| Crystal | Case | Method | Remark | Shortest bond length Cl-Cu (to the surface) [Å] | Longest bond length Cl-Cu (to the surface) [Å] | Height above the adsorbate-free surface's top heavy atom [Å] |
|---|---|---|---|---|---|---|
| adsorbate-free Cu(111) | Cl atom (bonded to 3 Cu of the surface) of reacted Si(nPr)Cl3 (split into C3H7Cl2Si (on Cu) and Cl (on Cu)), coverage 1.14 per nm² | r²SCAN+rVV10 | other products may be lower | 2.35 | 2.39 | 1.9 |